First-principles data

| Formula | Symmetry | Theory | Average volume per atom [A^3/atom] |
|---|---|---|---|
| TaVB2 | Cmcm | PBEsol | 10.0 |
| CeZr6Sn16TcO48 | P-31m | r2SCAN | 12.3 |